First-principles data

We ran rVV10 on triclinic C₅₂H₆₂Si₂ (P-1) (remark: doubtful: the cell isn't fully relaxed) and found that its lowest zone-centre optic mode frequency (negative when imaginary) is 20.34 cm-1.
When tetragonal americium oxychloride (P4/nmm) (+2.25% uniaxial strain along [110]) is calculated with DFT (PBEsol), the a is 3.989 Å, the lattice constant c is 6.589 Å, the mass density is 9.328 g cm⁻³, the ⟨dNN⟩ is 2.533 Å, the shortest O–neighbor distance in the first coordination shell is 2.302 Å and the longest O bond length in the first coordination shell is 2.302 Å. In experiments on unstrained AmOCl (P4/nmm), a = 4 Å and the density is 8.95 g/cm³ (X-ray diffraction).
We ran HSE06 hybrid DFT on rhombohedral magnesium gallate (R3m) and found that its a is 5.886 Å, its lattice constant c is 14.37 Å, its mass density is 5.262 g cm⁻³ and its ⟨dNN⟩ is 1.932 Å. In experiments on MgGa2O4 (spinel, Fd-3m), the density is 5.298 g/cm³ (X-ray density).
We ran GW (G₀W₀@r²SCAN) on C5H4As2O3Se2 (P-1) (at 2 GPa) and found that its calculated band gap is 2.73 eV.
We ran DFT (PBEsol) on LiNaBi2S4 (P2/m) (remark: doubtful) and found that its directional harmonic mean hole mass ⟨1/mh*⟩⁻¹ is 1.202 m_e.
When cubic Pt₃Al (+2% biaxial strain in the (111) plane, other dimensions held) is calculated with HSEsol, the average DOS within approximately ±0.2 eV of the Fermi level is 0.524 states/eV per atom and the Fermi-surface average of vF is 5.232 10⁵ m/s.
We ran DFT-LDA on orthorhombic InGe₂Te₃ (Immm) (+3% biaxial strain in the (001) plane, other dimensions held) and found that its calculated band gap is 0.00 eV.
We ran DFT-LDA on TaSi3C4 (Amm2) (at 3 GPa) and found that its average DOS within approximately ±0.2 eV of the Fermi level is 0.257 states/eV per atom.
When monoclinic Ag₂GeS₃ (Cc) is calculated with WC (remark: doubtful: it includes the strain energy of another functional's geometry), the ΔHf is -0.22 eV per atom. In experiments on Ag2GeS3 (Cmc21), the formation enthalpy is -0.342 eV/atom (298 K, EMF).
When Na3NO3Se (R3c) (on the lattice of Ag3NO3Se) is calculated with DFT (PBEsol), the isotropic shear modulus μ (Hill approximation) is 14.25 GPa, the Young's modulus (Voigt–Reuss–Hill average) is 37.56 GPa, the C11 is 40.52 GPa, the C12 is 24.21 GPa and the C13 is 29.49 GPa.
When trigonal K₄Na₅Fe₃F₁₈ (P-3m1) is calculated with r2SCAN meta-GGA, the calculated band gap on the k-point mesh, which may exceed the true gap (0 if below 0.1 eV) is 2.20 eV.
We ran DFT (PBEsol) on orthorhombic ordered Zr₀.₇₅Hf₀.₂₅O₂ (Pmm2) (+4.5% shear strain between [100] and [010]) and found that its effective mass of electrons is 0.76 m_e.
We ran PBEsol+DMFT on monoclinic MnAlB (C2/m) and found that its calculated band gap is 0.00 eV.
We ran rMS-RPBEl on tetragonal Sc₄Mn₄PbSi₃ (I4mm) (no spin) and found that its average DOS within approximately ±0.4 eV of the Fermi level is 0.803 states/eV per atom.
We ran r2SCAN meta-GGA on TaCoNi2Si5 (Imm2) and found that its volume is 13.6 Å^3/atom.
We ran DFT (PBEsol) on NbTa3C2 (C2/m) (-1.5% biaxial strain in the (001) plane) and found that its volume is 13.4 Å^3/atom.